monoclinic zirconia (P21/c, monoclinic), zirconium-site lithium (Li_Zr), charge -2, spin 1/2, about C1 symmetry, nucleus: Zr with 7 O at 2.03 to 2.25 Å, 2.17 Å from the atom with the most spin / PBEsol on HSE06 geometries (remark: this charge is never the stable one; the sign means little, as η is near 1) / e²qQ/h (⁹¹Zr) 9.17 MHz
ordered Hf0.5Zr0.5O2 (Pc, monoclinic), hydrogen–tungsten complex (H_i–W_Hf), polar orthorhombic phase, Hf and Zr in alternate (001) planes, charge -2, spin 1/2, about C1 symmetry, nucleus: Zr with 7 O at 2.03 to 2.35 Å, 3.76 Å from the atom with the most spin / PBEsol on HSE06 geometries (remark: not checked against measurements) / e²qQ/h (⁹¹Zr) 25.9 MHz